Calculated properties

At the r²SCAN level, Ca3Ga2Si3O12 [Ia-3d] shows a calculated Kane energy E_P of the lowest direct interband transition of 0.00 eV.